DFT results

With DFT-PBEsol, we obtain for Fe6Ga2N in P4/mmm (remark: doubtful) a D(E) averaged from about 0.2 eV below to about 0.2 eV above E_F of 0.773 states/eV per atom. With BEEF-vdW, we obtain for NpRh2Ge2 in I4/mmm, tetragonal (+3% [001] uniaxial strain) (remark: doubtful: the cell isn't fully relaxed) a D(E) averaged from about 0.2 eV below to about 0.2 eV above E_F of 1.276 states/eV per atom, a spin polarisation in the vicinity of the Fermi level of 64.04 %, a highest spin magnetic moment among all atomic sites of 4.025 μB, an energy relative to the unstrained structure of -0.777 meV atom⁻¹ and a longitudinal stress in uniaxial tension (+) or compression (−) of 4.380 GPa. Calculations on Zr3Ir in Pm-3n with DFT-PBEsol yield a D(E) averaged from about 0.2 eV below to about 0.2 eV above E_F of 1.239 states/eV per atom. Calculations on MnCuSn in I4mm, tetragonal (under 8 GPa) with DFT-PBEsol yield a D(E) averaged from about 0.2 eV below to about 0.2 eV above E_F of 0.836 states/eV per atom, a mean Fermi speed of 2.766 10⁵ m/s, a spin polarisation in the vicinity of the Fermi level of -63.17 % and a highest spin magnetic moment among all atomic sites of 2.872 μB. With N12, we obtain for Hf3Zr3N2 in R32, rhombohedral (under 6 GPa) a D(E) averaged from about 0.2 eV below to about 0.2 eV above E_F of 0.748 states/eV per atom. Calculations on Sr6Pt2Au in P-31m, trigonal (-2.4% equibiaxial strain in (0001)) with optB88-vdW (remark: doubtful: the k-mesh, or the interpolation on it, may be too coarse) yield a D(E) averaged from about 0.2 eV below to about 0.2 eV above E_F of 0.469 states/eV per atom. Calculations on L12 TiCo3 (+3% equibiaxial strain in (110)) with DFT (LDA) yield a D(E) averaged from about 0.2 eV below to about 0.2 eV above E_F of 1.440 states/eV per atom, a mean Fermi speed of 2.321 10⁵ m/s, a spin polarisation in the vicinity of the Fermi level of -10.83 % and a highest spin magnetic moment among all atomic sites of 0.150 μB. With MS-B86bl, we obtain for BaAlBr6 in Fm-3m, cubic (under 6 GPa) a D(E) averaged from about 0.2 eV below to about 0.2 eV above E_F of 1.038 states/eV per atom. With DFT-PBEsol, we obtain for Co5Cu3 in R-3m, rhombohedral (+0.75% equibiaxial strain in (0001)) a D(E) averaged from about 0.2 eV below to about 0.2 eV above E_F of 1.055 states/eV per atom, a spin polarisation in the vicinity of the Fermi level of -71.07 %, a highest spin magnetic moment among all atomic sites of 1.717 μB, an energy relative to the unstrained structure of 1.056 meV atom⁻¹ and an avg. in-plane stress (+ = tension) of 3.314 GPa. With DFT-PBEsol, we obtain for W3VCrN5 in R3m, rhombohedral (keeping the Nb3VCrN5 lattice) a D(E) averaged from about 0.2 eV below to about 0.2 eV above E_F of 0.459 states/eV per atom. Calculations on BaCo2Ge in P6_3/mmc, hexagonal (under 1.5 GPa) with DFT-PBEsol (remark: doubtful) yield a D(E) averaged from about 0.2 eV below to about 0.2 eV above E_F of 1.328 states/eV per atom. With OFR2, we obtain for MnAu4In3 in I4/mmm, tetragonal a D(E) averaged from about 0.2 eV below to about 0.2 eV above E_F of 0.355 states/eV per atom, a spin polarisation in the vicinity of the Fermi level of -22.87 % and a highest spin magnetic moment among all atomic sites of 3.967 μB. Calculations on TaW5Mo in Fmm2, orthorhombic with GAM yield a D(E) averaged from about 0.2 eV below to about 0.2 eV above E_F of 0.395 states/eV per atom. With DFT-PBEsol, we obtain for CePt in Pm-3m, cubic a D(E) averaged from about 0.2 eV below to about 0.2 eV above E_F of 3.057 states/eV per atom, a mean Fermi speed of 1.833 10⁵ m/s, a spin polarisation in the vicinity of the Fermi level of 56.24 %, an isotropic shear modulus μ (Hill approximation) of 13.03 GPa, a VRH Young's modulus of 37.61 GPa and a highest spin magnetic moment among all atomic sites of 0.654 μB. Calculations on Hf3Ge2 in P4/mbm, tetragonal with MS1 yield a D(E) averaged from about 0.2 eV below to about 0.2 eV above E_F of 0.702 states/eV per atom. With DFT-r2SCAN, we obtain for WPtCu in I4mm, tetragonal a D(E) averaged from about 0.2 eV below to about 0.2 eV above E_F of 0.441 states/eV per atom and a mean Fermi speed of 4.929 10⁵ m/s. With DFT-PBEsol, we obtain for BiTiO3 in R-3c a D(E) averaged from about 0.2 eV below to about 0.2 eV above E_F of 0.429 states/eV per atom. Calculations on Zr3Ti2VCu2 in C2, monoclinic (keeping the Zr3Ti2VPd2 lattice) with DFT-PBEsol yield a D(E) averaged from about 0.2 eV below to about 0.2 eV above E_F of 1.134 states/eV per atom, a spin polarisation in the vicinity of the Fermi level of -7.01 % and a highest spin magnetic moment among all atomic sites of 0.392 μB. With optB88-vdW, we obtain for Al3Y3AgCuZn in P-6 (on the lattice of Mg3Y3AgCuZn) a D(E) averaged from about 0.2 eV below to about 0.2 eV above E_F of 0.540 states/eV per atom. With DFT (LDA), we obtain for Hf2Pd3Au4 in C2/m (+2.4% uniaxial strain along [010]) a D(E) averaged from about 0.2 eV below to about 0.2 eV above E_F of 0.344 states/eV per atom. With DFT-PBEsol, we obtain for Mn in Fm-3m, cubic (under 10 GPa) a D(E) averaged from about 0.2 eV below to about 0.2 eV above E_F of 1.398 states/eV per atom, a mean Fermi speed of 4.235 10⁵ m/s and a H − H(P63/mmc) of 21.35 meV atom⁻¹. With DFT-r2SCAN, we obtain for Ir3Si in I4/mcm (+4.5% biaxial strain in the (001) plane, other dimensions held) a D(E) averaged from about 0.2 eV below to about 0.2 eV above E_F of 0.727 states/eV per atom, an energy relative to the unstrained structure of 104.9 meV atom⁻¹ and an avg. in-plane stress (+ = tension) of 23.66 GPa. Calculations on Y5C in R-3m, rhombohedral ([1-100] axis strained by +2.4%, remaining dimensions unchanged) with DFT-r2SCAN yield a D(E) averaged from about 0.2 eV below to about 0.2 eV above E_F of 1.195 states/eV per atom, an energy relative to the unstrained structure of 4.993 meV atom⁻¹ and a longitudinal stress in uniaxial tension (+) or compression (−) of 2.268 GPa. With HSEsol, we obtain for HfZr3Sb2As2 in P3m1 (remark: doubtful) a D(E) averaged from about 0.2 eV below to about 0.2 eV above E_F of 0.225 states/eV per atom.